First-principles data

compound  space group  system  theory  remark  result
ScAlO3(010)  P2_1/m  9.7 Å thin film  HSE  -  mean distance to the nearest neighbour 1.821 Å; distance between the film's outermost nuclei 8.237 Å; shortest distance between two atoms 1.682 Å
double perovskite Ca2OsInO6  -  neutral Ca vacancy (V_Ca), supercell of 40 atoms  r2SCAN+rVV10  not the ground state  net spin moment of the cell 10 μB; largest spin moment on one atom 1.380 μB
La6IrCo  R-3  (10-10) surface, 7.8 Å film  HISS  doubtful: it includes the strain energy of another functional's geometry  surface energy 0.58 J/m2
Sc3RuGa2Al2Zn  Amm2  -  r2SCAN+SOC  -  density of states within about 0.4 eV of the Fermi level 0.627 states/eV per atom; energy of mixing from Sc3RuGa2Al3 and Sc3RuGa2Zn3 in the P-62m structure 0.592 meV/atom
CaTi2Ir2(100)  I4/mmm  6.3 Å thin film  BLYP  -  computed band gap 0.00 eV
Ni2VPO7  Cm  -  r2SCAN+rVV10  -  largest spin moment on one atom 1.682 μB
PtGeS(100)  Pca2_1  11.7 Å thin film  HSE  -  computed smallest direct gap 0.760 eV
BaInGe(11-20)  P3m1  9.1 Å thin film  GGA-PBEsol  -  surface energy 0.69 J/m2
Sb3AsTe3  C2/m  neutral Te-on-Sb antisite (Te_Sb) (site 3 of 3), pure-element reservoirs, 42-atom supercell  r2SCAN+D3(BJ)  -  formation energy 1.10 eV
WSnS3Se  Imm2  (110) surface, 15.3 Å film  DFT-LDA  -  density of states within about 0.2 eV of the Fermi level 0.417 states/eV per atom
CaMg6Zn6(10-11)  P6/mmm  8.4 Å thin film  PET-OMAD-S (machine-learned potential)  -  surface energy 0.86 J/m2
FrCdI3(001)  C2/m  6.1 Å thin film  HSE03  -  ionization energy 6.65 eV
W4GeSi7  P4mm  Ga substituting for Si (site 4 of 5), 1 in 28  r2SCAN+SOC  -  density of states within about 0.4 eV of the Fermi level 0.161 states/eV per atom
NiSe2  P-3m1  sheet, 3 layers  TASK  -  computed band gap 0.00 eV
BaGa3Si  I4mm  neutral Si vacancy, 45-atom cell, from the pure elements  GGA-PBEsol  -  formation energy 1.18 eV
CdGeTeO6  P312  -  MACE-MPA-0 (machine-learned potential)  -  formation energy -1.46 eV/atom